First-principles data

- N on O's site with added F near the interface of amorphous SiO2 on amorphous InGaZnO4 (model 2), 3.5 Å into the amorphous InGaZnO4 from interface 1: TASK (remark: one site in one model; includes a wider rearrangement of the stack; the same calculation in HSE06 missed its lab check) transition level above valence band of amorphous InGaZnO4 (+1/-2) 1.27 eV